{"compound": "SrCa4O5", "space_group": "C2/m", "system": "(101) surface", "method": "DFT-r2SCAN", "specific surface energy [J/m^2]": 0.73}
{"compound": "Ni2Se (010)", "space_group": "Cmcm, #63", "method": "DFT-r2SCAN", "work function [eV]": 4.83}
{"compound": "RbMg3Al8", "space_group": "P3m1, #156", "method": "DFT-r2SCAN", "formation energy [eV atom⁻¹]": 0.07}
{"compound": "FePd2Au", "space_group": "P4/mmm, #123", "method": "DFT-r2SCAN", "density [g/cm3]": 12.80, "signed distance to the hull of all other phases (positive above) [meV per atom]": -20, "cohesive energy (E_coh) [eV atom⁻¹]": 4.23, "DOS at EF [per eV per atom]": 0.38}
{"compound": "Bi3NbO7", "space_group": "C2221", "method": "DFT-HSE06", "calculated direct band gap [eV]": 3.19, "calculated SOC-corrected band gap [eV]": 2.87, "density [g/cm3]": 8.48, "signed distance to the hull of all other phases (positive above) [meV per atom]": 22}
{"compound": "Ba2SiSe4", "space_group": "P21/m", "method": "r2SCAN+U, at the ground state's structure", "estimated energy separation from the Ce³⁺ 5d state to the conduction band minimum [eV]": 0.95}
{"compound": "CsDyCdTe3", "space_group": "Cmcm, #63", "method": "r2SCAN+rVV10", "G [GPa]": 15, "elastic modulus [GPa]": 36}
{"compound": "Ba2Ca(BO3)2", "space_group": "C2/m, #12", "method": "DFT-r2SCAN", "B0 [GPa]": 86}
{"compound": "K2TiS3", "space_group": "C2/c", "method": "r2SCAN+rVV10", "B0 [GPa]": 31}
{"compound": "Ba2ErBiO6", "space_group": "C2/m", "system": "Nb on Bi's site", "method": "r2SCAN, against HSE06's band edges", "remark": "4f levels left out", "EC − ED [eV]": 2.95, "acceptor transition level relative to the valence band maximum [eV]": 3.26, "min(ET − EV, EC − ET) for the deepest defect level [eV]": 0.71}
{"compound": "Ag2HfO3", "space_group": "C2/m, #12", "method": "DFT-r2SCAN", "formation energy [eV atom⁻¹]": -1.93}
{"compound": "BaAuSn3", "space_group": "I4mm, #107", "system": "neutral Sn-site vacancy (V_Sn)", "method": "DFT (LDA)", "change in total cell magnetization due to one vacancy [μ_B]": 0.00}
{"compound": "CuAl3As2Se2", "space_group": "P-4m2, #115", "method": "DFT-HSE06", "calculated direct band gap [eV]": 2.03, "calculated SOC-corrected band gap [eV]": 1.97}
{"compound": "Sc5Pd2Ga5", "space_group": "Immm, #71", "method": "r2SCAN, at 300 K with vibrations", "V(300 K) from r2SCAN with phonon contributions [Å³/atom]": 18.58}
{"compound": "SmGa2", "space_group": "P6/mmm, #191", "method": "DFT-PBEsol", "B0 [GPa]": 81}
{"compound": "jagüéite (Cu2Pd3Se4)", "method": "DFT-r2SCAN", "B0 [GPa]": 59}